Computed values

When K4 Mg4 P1 Sb3 (space group I4mm, No. 107) is calculated with DFT (PBEsol) (remark: doubtful), the hole effective mass (harmonic mean over directions) is 0.551 mₑ. When Al1 Ga1 N2 (space group R3m, No. 160) (at 3 GPa) is calculated with PET-MAD-S 1.6 (machine-learned potential), the atomic volume is 10.7 Å3/atom. We ran vdW-DF on RuC2 (space group Pmmn) (on the lattice of RuB2) and found that its density of states within about 0.4 eV of the Fermi energy is 0.434 states/eV per atom. Measurements on Mg1 O1 (Fm-3m) find a band gap of 7.8 eV (magnesia). We ran DFT (PBEsol) on Mg1 O1 and found that its calculated lowest direct bandgap is 4.673 eV. As measured, unstrained Se1 Sr1 (NaCl structure, Fm-3m) has a smallest direct gap of 4.47 eV (2 K, at X). When Se1 Sr1 (space group Fm-3m, No. 225) (using the CaSe cell parameters) is calculated with DFT (PBEsol), the calculated lowest direct bandgap is 2.178 eV. We ran PET-OMAD-S+D3(BJ) (machine-learned potential) on Ga1 N4 Sc1 Y2 (space group R-3m, No. 166) and found that its Voigt–Reuss–Hill shear modulus is 85.78 GPa, its E_VRH is 223.4 GPa, its stiffness matrix element C11 is 327.4 GPa, its stiffness matrix element C12 is 136.3 GPa, its stiffness matrix element C13 is 102.3 GPa and its stiffness matrix element C33 is 356.3 GPa. When LaZn5 (space group P6/mmm) is calculated with DFT (PBEsol), the density of states within about 0.2 eV of the Fermi energy is 0.399 states/eV per atom. Measurements on Se1 Zn1 (F-43m) find a Debye temperature of 270 K (cubic, single crystal). When Se1 Zn1 is calculated with Stillinger-Weber (force field), the Debye characteristic temperature from elastic data is 265.7 K.